Computed values

compound & symmetry & case & theory & remark & result \\
\hline
Li4InAsO6 & C2 & In on As's site, in the growth that favours it most & r2SCAN with HSE06 band edges & - & formation energy with Fermi level in mid gap -0.35 eV \\
Ba2WO3F4 & Cc & La on Ba's site, site 4a at 0 0.12 0, in the growth that favours it most & r2SCAN with HSE06 band edges & further charges may be stable & formation energy with Fermi level in mid gap -1.09 eV \\
hexagonal magnesium boron nitride & - & - & r2SCAN with spin–orbit coupling & - & undoped Seebeck coefficient (900 K) -796 μV/K \\
Sr2PdAuIn4 & #38 & - & DFT-r2SCAN & - & field gradient Vzz (Au) -10.0 ×10²¹ V/m²; field gradient's asymmetry (Au) 0.97 \\